r2SCAN run on A15 Mo finished: perceptual lightness L* = 86, CIE a* = 0.00, CIELAB b* = 4, chroma C* = 4
r2SCAN run on PtIn4 in P4/mmm finished: mean atomic volume = 24.8 Å³ per atom
r2SCAN run on Ni₈GeP₂ in No. 71 finished: average Bader charge of Ni = 0.07 e, average Bader charge of Ge = 0.19 e, average Bader charge of P = -0.37 e
r2SCAN+rVV10 run on PdSbSe₃ in No. 11, 121Sb Mössbauer spectrum finished: chemical isomer shift of antimony with respect to InSb = -3.89 mm/s, signed quadrupole coupling constant (QCC) of Sb = 4.02 mm/s, zz component of the Sb electric-field-gradient tensor in its principal axis system = -9.18 ×10²¹ V/m², quadrupole asymmetry parameter for antimony = 0.04
r2SCAN run on Na₃B₅O₉·H₂O in No. 29 finished: number of electrons in occupied 1s states per H atom = 0.4, VBM-referenced center of mass of the occupied H 1s partial DOS = -7.18 eV, number of electrons in occupied 2p states per B atom = 1.1, VBM-referenced center of mass of the occupied B 2p partial DOS = -5.48 eV, number of electrons in occupied 2p states per O atom = 5.0, VBM-referenced center of mass of the occupied O 2p partial DOS = -3.31 eV
r2SCAN+rVV10 run on Y₄Sb₂AsTe in No. 10 finished: centroid of the occupied Te 5p PDOS (E_F = 0) = -4.39 eV
r2SCAN run on Rh₄InSn₆ in No. 121 finished: formation energy = -0.39 eV atom⁻¹
r2SCAN+U run on CaEuFeNbO₆ in No. 216 finished: plasma frequency = 0.50 eV, Fermi velocity v_F (rms) = 1.11 ×10⁵ m/s, ρ·λ = 340 ×10⁻¹⁶ Ω m², degree of spin polarization of the current = 100 %